First-principles data

Within r2SCAN, LaIrIn4 (Cmcm) is found to have a quadrupole coupling size (Ir) of 148 MHz and a highest NQR line (Ir) of 77.0 MHz.